Simulation summary

compound, space group, functional, Mn²⁺ emission energy (r2SCAN+U) [eV]
monoclinic Ca₃GeO₉Si₂, "C2/c, no. 15", "r2SCAN+U, scaled to measurement", 2.07